Simulation summary

Q: What does r²SCAN+rVV10 give for Cd2TeSe in #115?
A: The ΔEf is -0.61 eV per atom.

Task: estimate the DFT (r2SCAN) result for Cu2InGaO4 in P-3m1.
Answer: ΔEf -1.36 eV per atom

Task: estimate the hybrid DFT (HSE06) result for lanthanum dititanate in #4.
Answer: ΔEf -3.49 eV per atom

Task: estimate the DFT (r2SCAN) result for FeSb2O6 in #136.
Answer: ΔEf -1.55 eV per atom

Task: estimate the r²SCAN+U result for MgNi2O4 in #141.
Answer: ΔEf -1.56 eV per atom

Task: estimate the r²SCAN+U result for Fe3PaO8 in #65.
Answer: ΔEf -2.06 eV per atom

Q: What does DFT (r2SCAN) give for Ti2Mo2C3 in #12?
A: The ΔEf is -0.60 eV per atom.

Q: What does hybrid DFT (HSE06) give for tristrontium tungstate in #9?
A: The ΔEf is -2.78 eV per atom.

Q: What does DFT (r2SCAN) give for Cd2SnSiP4 in I-4?
A: The ΔEf is -0.23 eV per atom.

Task: estimate the r²SCAN+rVV10 result for ZnInAlTe4 in #10.
Answer: ΔEf -0.46 eV per atom

Task: estimate the DFT (r2SCAN) result for Ca2CuSi in #160.
Answer: ΔEf -0.39 eV per atom

Task: estimate the r²SCAN0 result for Ba3Lu4O9 in #146.
Answer: ΔEf -3.51 eV per atom

Q: What does HSE06+D3 give for Cu2SnTeSe2 in #36?
A: The ΔEf is -0.27 eV per atom.

Task: estimate the DFT (r2SCAN) result for MnCoGa in #123.
Answer: ΔEf -0.22 eV per atom

Q: What does DFT (r2SCAN) give for Sc7Al3 in #65?
A: The ΔEf is -0.28 eV per atom.

Task: estimate the HSE06+D3 result for Hf3O3N2 in #63.
Answer: ΔEf -2.84 eV per atom

Task: estimate the hybrid DFT (HSE06) result for Li3TmS3 in #148.
Answer: ΔEf -1.78 eV per atom

Q: What does DFT (r2SCAN) give for KAu3Sn3 in #59?
A: The ΔEf is -0.27 eV per atom.

Task: estimate the DFT (r2SCAN) result for Na2CdTeS in Ima2.
Answer: ΔEf -0.96 eV per atom

Q: What does r²SCAN+rVV10 give for Cs6PbSe4 in P63mc?
A: The ΔEf is -1.25 eV per atom.

Q: What does DFT (r2SCAN) give for LiSrAg2 in #194?
A: The ΔEf is -0.23 eV per atom.

Q: What does DFT (r2SCAN) give for La2Pt2O7 in #227?
A: The ΔEf is -2.13 eV per atom.

Task: estimate the r²SCAN+rVV10 result for Ba4In2O6(O2) in #123.
Answer: ΔEf -2.38 eV per atom

Q: What does DFT (r2SCAN) give for Zr4N3 in #12?
A: The ΔEf is -1.71 eV per atom.